We ran HSE06 on a neutral C-on-N antisite (site 5 of 5) in Ti5NbCN5 (P3m1) (48-atom cell) and found that its DOS within ~0.4 eV of EF is 0.280 states/eV per atom.